formula & space group & method & density [g/cm3] & atomisation energy per atom [eV atom⁻¹] \\
\hline
MgZn2N2 & C2/c & DFT-r2SCAN & 5.32 & 3.14 \\